ωB97X-D3(BJ) gives the gas-phase oxidative addition MoCp2 + H2O → MoHCp2(OH) a Hirshfeld charge on the Mo in the product of 0.49 e.

binary-encounter-Bethe (BEB) theory on Hartree-Fock orbitals with an ωB97M-V threshold gives gaseous SiH(NMe2)3 (name: tris(dimethylamino)silane (3DMAS)) (remark: not checked against measurements) an electron-impact ionization rate coefficient (Maxwellian electrons, kT = 2 eV) of 7.8e-16 m³/s, an electron-impact ionization rate coefficient (Maxwellian electrons, kT = 3 eV) of 5.3e-15 m³/s, an electron-impact ionization rate coefficient (Maxwellian electrons, kT = 5 eV) of 3.3e-14 m³/s and an electron-impact ionization rate coefficient (Maxwellian electrons, kT = 10 eV) of 1.7e-13 m³/s.

LC-ωPBE-D3(BJ)/SMD//B3LYP-D4 gives oxidation by aqueous HO$_{2}$⁻ of the Ge–Ge bond in germanium modeled as a GeH$_{2}$(OH)–GeH$_{3}$ cluster (single-step oxidation in 1 M etchant, 3 extra water molecules treated explicitly) (remark: this method missed its lab check; the change with temperature is unreliable; ωB97M-V's barriers for Ge and SiGe are far above those from measured etch rates) a log10 of the Eyring rate per bond in s⁻¹ (80 °C, 1 mol/L of etchant) of -5.1.

ωB97X-D3(BJ) gives gaseous BH(OiPr) (name: hydrido(isopropoxo)boron) a B-H distance (center to ligand) of 1.206 Å, a B-O distance of 1.325 Å and a H-B-O angle of 122 degrees.

r²SCAN+rVV10 gives mixed H/I-terminated Si(100)-(2×1), made from the one-H-per-dimer-atom surface by replacing 0.8 H per nm² with I (1.18 nm² slab cell) (remark: this method missed its lab check on level shifts) a shift of the vacuum level from the unmodified surface (against the potential deep in the slab) of 0.19 eV.

r²SCAN with semicore states gives an O atom (bonded to 4 Zn at 1.91 to 2.01 Å) in amorphous In-Zn mixed oxide with a molar In-to-Zn ratio of 1:2 (no defects, quench #2) (remark: such values missed their lab check; a learned potential made the glass) a quadrupole coupling C_Q of ¹⁷O of 1.80 MHz.

r²SCAN+rVV10 predicts that a neutral In atom on Ga's site in H-covered GaN(000-1) (H on three top atoms in four, 1.05 nm² cell) has a mean length of the In atom's bonds to the host (in the second atomic layer) of 2.11 Å, a mean length of the In atom's bonds to the host (in the fourth atomic layer) of 2.11 Å and a mean length of the In atom's bonds to the host (in the sixth atomic layer) of 2.10 Å.

r²SCAN gives a Co dopant on a Pt site in platinum silicide [Pnma] (remark: not checked against measurements; the crystal distorts easily, so it may depend on the cell) a formation energy relative to that of Co's most stable site (extreme Pt-rich limit, where a native defect costs no energy) of 0.00 eV, a formation energy relative to that of Co's most stable site (extreme Si-rich limit, where a native defect costs no energy) of 0.00 eV and a formation energy relative to that of Co's most stable site (chemical potentials midway between their two extremes) of 0.00 eV.

harmonic transition-state theory on rev-vdW-DF2 gives breakdown of CCCC already adsorbed on Al/Rh-terminated RhAl(110) into CCC* and adsorbed C (remark: this method missed its lab check on barriers) a log10 of the forward rate constant in s⁻¹ (200 °C) of -11.5, a log10 of the forward rate constant in s⁻¹ (300 °C) of -7.3, a log10 of the forward rate constant in s⁻¹ (400 °C) of -4.3 and a log10 of the backward rate constant in s⁻¹ (300 °C, per site at unit coverages) of 5.0.

r²SCAN+rVV10 predicts that the reaction [C2H3O2]* + Mo(MeCp)(CO)2(NO) → [C2H3O2]Mo(MeCp)(CO)(NO)* + CO (Mo(MeCp)(CO)2(NO) = dicarbonyl(methylcyclopentadienyl)(nitrosyl)molybdenum) at a full inhibitor layer of acetic acid (bound by AcOH + NH2* → C2H3O2* + NH3; 4.3 per nm²) on amorphous Si$_{3}$N$_{4}$ with surface densities of 4.3 NH$_{2}$ and 4.3 NH per nm² (in-plane cell area 1.16 nm²) (remark: an unconfirmed saddle; one patch of a glass that a learned potential made; the slab has a lower form) has a Bader charge of the reacting O atom at the transition state of -1.25 e, a Bader charge of the reacting Mo atom at the transition state of 1.56 e and a Bader charge of the reacting C atom at the transition state of 0.97 e.

r²SCAN gives an Ir dopant on a Si site in zinc-blende SiGe (atomically ordered alloy, global-minimum geometry for each charge state q) (remark: not checked against measurements) a lowest principal value of the elastic dipole (positive if it expands the crystal) (charge 0) of -2.8 eV, a middle principal value of the elastic dipole (positive if it expands the crystal) (charge 0) of -2.2 eV and a highest principal value of the elastic dipole (positive if it expands the crystal) (charge 0) of 5.0 eV.

scalar-relativistic r²SCAN predicts that the Ti + Hf system (two neutral atoms in free space) (lowest electronic state found, unrestricted calculation) has an expectation value of S² (0.7 Å apart) of 0.00, an expectation value of S² (0.8 Å apart) of 2.01, an expectation value of S² (0.9 Å apart) of 2.01, an expectation value of S² (1 Å apart) of 2.01, an expectation value of S² (1.1 Å apart) of 2.00 and an expectation value of S² (1.2 Å apart) of 2.01.

optB88-vdW on rev-vdW-DF2 geometries predicts that an ordered monolayer of the thiol C18H38S (R-SH → RS* + ½ H2, R = octadecyl) on bare Au(111) (4.58 molecules per nm², 1 per cell) (remark: not checked against measurements; without the metal adatoms that real thiolates bind; without the herringbone reconstruction) has a reaction energy per molecule (from the uncoated surface and the gas, negative if favourable) of -2.63 eV.

r²SCAN on r²SCAN+rVV10 geometries gives a Mo atom (in C10H24MoN3; bonded to 3 N, and to 2 O of the surface) of the adsorbed product of the step O-H* + Mo(NtBu)2(NMe2)2 → O-Mo(NtBu)2(NMe2)* + HNMe2 on hydroxylated m-HfO$_{2}$(-111) with terminal and bridging OH coverages of 2.3 and 2.3 nm⁻² (θ = 0.76 nm⁻²) (remark: the product may have lower forms) a Bader charge of Mo (ground state) of 2.34 e, a Bader charge of Mo (with the core hole, counting its charge) of 1.98 e and an adsorbate's gain of Bader electrons with the core hole (which overstates the charge transfer) of 0.40.

r²SCAN+rVV10 gives the reaction O-In(NMe2)2* + H2O → O-In(NMe2)(OH)* + HNMe2 (co-reactant's ligand exchange; following O-H* + In(NMe2)3 → O-In(NMe2)2* + HNMe2; the grafted In is bonded to one O and one OH of the surface) on amorphous InGaZnO$_{4}$ with 6.9 OH/nm² (in-plane supercell area 1.16 nm²) (remark: this method missed its lab check on barriers; a barrierless path may exist; one patch of a glass that a learned potential made) an activation barrier (from the adsorbed state) of 0.35 eV, a transition-state energy (relative to the separated reactants) of -0.37 eV, a reverse barrier (from the adsorbed products) of 1.11 eV and an overall barrier (largest rise from any state to a later one, desorption included) of 1.48 eV.

ωB97M-V//ωB97X-D3(BJ) predicts that the gas-phase dissociative ionization e⁻ + B(CH2tBu)Cl2 → BCl2⁺ + CH2tBu + 2 e⁻ (remark: not checked against measurements) has a thermochemical threshold energy at 0 K of 11.69 eV.

DD-RSH-CAM predicts that Rh on Zr's site in monoclinic ZrO2 [P21/c] (remark: less sure for a partly filled d or f shell) has a transition level above valence band (+1/0) of 1.70 eV, a transition level below conduction band (+1/0) of 4.59 eV, a transition level above valence band (0/-1) of 2.24 eV, a transition level below conduction band (0/-1) of 4.05 eV, a transition level above valence band (-1/-2) of 4.42 eV and a transition level below conduction band (-1/-2) of 1.87 eV.

ωB97X-D3(BJ) predicts that gaseous Ru(allyl)I (name: (allyl)iodoruthenium) has a zero-point energy of 1.945 eV.

optB88-vdW//rev-vdW-DF2 predicts that the elementary step CH$_{3}$CNCH$_{3}$* → CH$_{3}$NCCH$_{2}$* + H* on the Ru/Si-terminated (110) surface of RuSi in the CsCl structure type (remark: not checked against measurements) has a reaction energy (each species adsorbed separately) of 0.55 eV.

binary-encounter-Bethe (BEB) theory on Hartree-Fock orbitals with an ωB97M-V threshold gives gaseous AsMe2(NCO) (name: (isocyanato)dimethylarsine) (remark: not checked against measurements) a peak total electron-impact ionization cross section of 13.2 Å² and an electron energy at the peak of the ionization cross section of 78 eV.

RPBE//rev-vdW-DF2 predicts that the reaction Mo(PF3)6* → Mo(PF3)5* + PF3* on Si-terminated tetragonal MoSi2(112) precovered with 15.7 Si per nm² (1.65 nm² cell) (remark: the surface itself rearranges; the layer rearranges into a lower form than its reference; the search may have missed a lower arrangement of the layer; the layer is metastable; the clean surface's cell may differ in width) has an energy of the transition state less that on the clean surface, both relative to the gas of -0.73 eV.

r²SCAN gives Al substituted for W at the (211) twin boundary of C11b-type WSi$_{2}$ (most stable solute configuration, Γ = 1/0.85 atoms/nm²) a shortest Al-Si distance from the solute of 2.56 Å, a shortest Al-W distance from the solute of 2.92 Å, a Bader charge of the Al solute of 1.87 e and a Voronoi volume of the Al solute of 15.7 Å³.

rev-vdW-DF2//r²SCAN+rVV10 gives the removal of one surface atom as CuI2(g) on I/Cu(111) with 13.7 I atoms nm⁻² adsorbed on the originally clean surface (0.66 nm² slab cell) (remark: not checked against measurements; a rebuilt layer, which a real surface needn't reach; an upper bound; r2SCAN+rVV10's magnetism here may be an artefact) a removal energy (at the easiest site found, with any ligands taken from the surface) of 2.09 eV.

rev-vdW-DF2 gives HfHCl(ads) → HfH(ads) + Cl(ads) on HfN(100) with mixed Hf/N termination (remark: this method missed its lab check; the program warned about an electronic state) an activation barrier from the adsorbed reactant of 1.12 eV.

r²SCAN+rVV10 predicts that Pca2₁ ZrO$_{2}$ with 6.25% Ti on the cation sites (epitaxially strained to the (001) plane of the polar phase at -1% biaxial strain, in its own lowest-energy orientation, single Zr$_{30}$Ti$_{2}$O$_{64}$ SQS) has a mean Bader charge of Ti of 2.36 e, a mean Bader charge of Zr of 2.69 e and a mean Bader charge of O of -1.33 e.

HSE06 predicts that Bi adatom on a freestanding 1T-phase HfSe$_{2}$ monolayer (remark: such values missed their lab check) has a transition level above valence band (+2/+1) of 0.24 eV, a transition level below conduction band (+2/+1) of 1.13 eV, a transition level relative to the vacuum level (+2/+1) of -5.90 eV, a transition level above valence band (+1/0) of 0.96 eV, a transition level below conduction band (+1/0) of 0.40 eV and a transition level relative to the vacuum level (+1/0) of -5.17 eV.

LC-ωPBE-D3(BJ)/SMD//B3LYP-D4 predicts that the aqueous cleavage of the Si-Si bond of SiH2(OH)-SiH(SiH3)2 (a cluster model of silicon) by HF2⁻ (3 further explicit waters, etchant at 1 mol/L, associative path) (remark: this method missed its lab check) has a Gibbs energy barrier at 25 °C (largest rise from the reactants or any minimum reached first) of 66.4 kJ/mol and a log10 of the Eyring rate per bond in s⁻¹ (25 °C, 1 mol/L of etchant) of 1.2.

rev-vdW-DF2 gives the sublimation 1/2 Mo2Cl10(s) → MoCl5(g) (molecular crystal, space group C2/m, 3 formula units per primitive cell) (remark: this method missed its lab check on differences between like compounds; the crystal's electronic state is unsure) a change in zero-point energy on sublimation of -2.7 kJ/mol.

PBEsol on rescaled r²SCAN geometries gives a freestanding (11-20) thin film (t = 1.13 nm) of molybdenum phosphide [P-6m2] (7 ML, T = 300 K, I ∥ [0001]) (remark: not checked against measurements; functionals differ widely on its moments; very sensitive to the Fermi level) a ballistic conductance per width (Fermi level shifted by -0.2 eV) of 9.32 G₀/nm, a ballistic conductance per width (Fermi level shifted by -0.1 eV) of 7.78 G₀/nm, a ballistic conductance per width (Fermi level shifted by +0.1 eV) of 9.01 G₀/nm and a ballistic conductance per width (Fermi level shifted by +0.2 eV) of 9.43 G₀/nm.

scalar-relativistic r²SCAN gives the S + I system (two neutral atoms in free space) (lowest electronic state found, unrestricted calculation) a net number of unpaired spins (0.25 Å apart) of 1, a net number of unpaired spins (0.3 Å apart) of 3, a net number of unpaired spins (0.35 Å apart) of 1, a net number of unpaired spins (0.4 Å apart) of 1, a net number of unpaired spins (0.45 Å apart) of 1 and a net number of unpaired spins (0.5 Å apart) of 3.

r²SCAN (VASP) predicts that substitutional Zr solute on the Ga site at a coherent (111) twin boundary in gallium arsenide [F-43m] (rotational twin, q = +1, referenced to the corresponding bulk site on the polar fault's low-energy side) (remark: not checked against measurements; uncertain by about 0.005 eV from the potential step across the fault) has a site energy (1.2 Å from the fault's middle towards the anion face, in hexagonal stacking) of -0.090 eV, a site energy (2.0 Å from the fault's middle towards the cation face, in cubic stacking) of -0.088 eV, a site energy (4.5 Å from the fault's middle towards the anion face, in cubic stacking) of -0.010 eV and a site energy (5.3 Å from the fault's middle towards the cation face, in cubic stacking) of 0.003 eV.

HSE06 gives Cu on Mo's site in free-standing monolayer 2H-MoSe2 (remark: such sites, shapes and spins missed their lab check) a net spin moment (charge +1) of 4 μB, a distance from the Cu atom to its nearest neighbour, Se (charge +1) of 2.48 Å, a Bader charge of the Cu atom (charge +1) of 0.46 e, a net spin moment (charge 0) of 5 μB, a distance from the Cu atom to its nearest neighbour, Se (charge 0) of 2.52 Å and a Bader charge of the Cu atom (charge 0) of 0.50 e.